Simulation summary

We ran harmonic transition-state theory on rev-vdW-DF2 on the surface reaction CCCHCCF* → CCCHCC* + F* over θ-CuAl2(101) (Al/Cu termination) (remark: this method missed its lab check on barriers) and found that its lg(k_fwd/s⁻¹) at 200 °C is 8.3, its lg(k_fwd/s⁻¹) at 300 °C is 9.0, its lg(k_fwd/s⁻¹) at 400 °C is 9.5 and its log₁₀(k_−1/s⁻¹), reverse step, per site with θ = 1 for each reacting adsorbate, T = 300 °C is -7.3.
We ran HSE06-D3(BJ)//r²SCAN+rVV10 with a ωB97M-V cluster correction on the etch step (*Ge)2(*GeH)Ge(OH) + HF(g) → (*Ge)2(*GeH)GeF + H2O(g) (HF replacing OH) on OH/H-terminated Ge(100)-(2×1) (one of each per dimer, all OH on one side of the row) (reacting Ge with initial Ge–O 1.80 Å and Ge–Ge 2.44, 2.45, 2.52 Å, 1.80 Å bond cleaved, 1.28 nm² supercell) (remark: r2SCAN+rVV10 missed its lab check on barriers) and found that its energy barrier from the adsorbed reactants to the transition state is 0.61 eV, its barrier height relative to the separated reactants is -0.10 eV, its reverse barrier from the adsorbed products is 0.69 eV and its ΔE_overall (maximum of later-state minus earlier-state energy, incl. desorption) is 0.61 eV.
We ran r²SCAN on an O atom (bonded to 4 Zn; 2.92 Å from the defect) at interstitial H (charge -1; as a hydroxyl; nearest metals Zn at 2.3 Å, Zn at 2.5 Å, Zn at 2.5 Å, Zn at 2.6 Å and Ga at 2.9 Å) in amorphous In-Ga-Zn oxide (In:Ga:Zn = 1:1:4) (remark: not checked against measurements; a learned potential made the glass; it may ionize in a larger cell; metals trap two of the electrons, and in HSE06 such forms are almost never as stable as charge +1; includes a lasting rearrangement of the glass; without the cell's charged background, about 0.2 eV higher per unit of positive charge; with the core hole its sign may differ) and found that its initial-state chemical shift of the O 1s binding energy from its mean in the defect-free film is 0.17 eV and its initial-state O 1s core-level binding energy shift relative to the same atom in the defect-free structure is -0.09 eV.
We ran r²SCAN on the substitutional Ta-P pair (both on Cu sites) in Cu (#225) (3.59 Å pair in a 108-site cell, parent sites 3.57 Å apart, 4 host atoms common to both first shells) and found that its relaxation volume change ΔV_rel on pairing is 0.4 Å³, its maximum displacement d_max of the host atoms is 0.07 Å, its Bader charge on Ta is 1.15 e, its shortest Ta-Cu interatomic distance is 2.58 Å, its Ta off-site displacement is 0.03 Å and its Bader charge on P is -0.55 e.
When a parallel bilayer of CdCl2 in AbC BcA stacking (sites lettered from the bottom, anions in capitals) is calculated with rev-vdW-DF2 with spin-orbit coupling (remark: not checked against measurements), the energy of the valence band top at the Gamma point measured from the vacuum level above is -8.077 eV, the VBM weight on layer 1 from the bottom is 50 %, the VBM weight on layer 2 from the bottom is 50 %, the CBM energy at the Γ point referenced to the top-surface vacuum level is -4.472 eV, the layer 1 character of the conduction-band minimum (bottom layer = 1) is 50 % and the layer 2 character of the conduction-band minimum (bottom layer = 1) is 50 %.
When the transition state for conversion of Mo(CH2CHCH2)4 and HCl into Mo(CH2CHCH2)3Cl and CH3CHCH2 by homogeneous vapor-phase protonolysis (singlet PES, step 2/2) is calculated with ωB97X-D3(BJ), the H–C separation for the bond created by the reaction is 1.10 Å and the Mayer bond order (MBO) of the H–C bond created during the reaction is 0.92.
We ran DD-r²SCAN on C on O's site next to Ca on Al's site in alpha-Al2O3 (R-3c) (in its lowest form at each charge) (remark: the pair may not be bound; the supercell may bias an open shell's anisotropy; not checked against measurements) and found that its rate of change of the formation energy with equibiaxial tensile strain in (001), charge -2, Fermi level at the top of the valence band is -804 meV/%, its strain sensitivity of the defect formation energy under [100] uniaxial tensile stress, signed minimum over orientations (q = -2, Fermi level at VBM) is -297 meV/% and its upper limit over orientations of the formation energy vs. tensile strain slope, uniaxial stress along [100], charge -2, Fermi energy at the valence band edge is -274 meV/%.
We ran LAK on r²SCAN geometries on Si3Ge (P-4m2) with Tl on 12.5% of the Ge sites (1.5×10²¹ cm⁻³) (ordered alloy, periodic array of neutral dopants, at the undoped r2SCAN lattice, no spin-orbit coupling) (remark: not checked against measurements; the band is ill-defined at some k-points) and found that its energy difference between the valence band edge and the Fermi level (Ev − EF) is 0.393 eV and its conduction band edge energy measured from the Fermi level is 0.998 eV.
We ran HSE06+D3(BJ) on tungsten on the hafnium site near the a-HfO2/1L-WS2 interface (6-coordinated site (all O) in amorphous HfO2, 2.8 Å away from interface 1) (remark: one site in one model; not converged with the cell's size; this method missed its lab check) and found that its effective correlation energy U (negative for negative-U behavior), charge state +1 is 0.99 eV.
We ran ωB97M-V/SMD//B3LYP-D4 on aqueous-phase scission of the scandium–oxygen bond in Sc(OH)2(H2O)-OSc(OH)2(H2O) (a molecular model for Sc2O3) by H2O2 (whose oxygen–oxygen bond stays intact) (extra explicit waters: 3, etchant: 1 M, path: new group binds to the metal first) (remark: this method missed its lab check; includes the metal's uptake of water; the metal may hold too few waters; forms with a further bridge, which can be much lower, were left out) and found that its G_rel of the reactant complex (RC) at 25 °C, with the infinitely separated reactants set to zero is -71.0 kJ mol⁻¹, its Gibbs energy of activation Δ‡G for TS1 measured from the isolated reactants (formation of the Sc-O bond, 25 °C) is -56.5 kJ mol⁻¹, its free energy of intermediate 1 (bond not yet cleaved, new ligand other than water bound to the metal) at 25 °C with respect to the separated reactants is -78.2 kJ mol⁻¹, its free energy of intermediate 2, with the bond unbroken and a new non-aqua ligand on the metal centre, relative to the isolated reactants at 25 °C is -88.4 kJ mol⁻¹, its Gibbs free energy of TS3 (Sc-O bond cleavage) relative to the separated reactants at 25 °C is -44.2 kJ mol⁻¹ and its Gibbs energy ΔG of the post-reactive complex relative to the reactants at infinite separation (25 °C) is -62.0 kJ mol⁻¹.
When Ca on Ga's site next to P on N's site in wurtzite GaN (P63mc) (net spin 1 μB at charge +2 and 0 μB at charge +1, in a metastable form at charge +2) is calculated with HISS (remark: it has rearranged away from the named sites; one charge is never the lowest (negative U); this method missed its lab check), the (2+/1+) charge transition level above the VBM is 0.32 eV and the (2+/1+) charge transition level below the CBM is 3.74 eV.
When Na on Ge's site in Ge4Se3S (P-1) (an ordered alloy, on the 2i site with 1 S + 2 Se neighbours at a mean 2.53 Å) is calculated with r²SCAN+rVV10, the Bader charge on Na for defect charge state q = -1 is 0.86 e.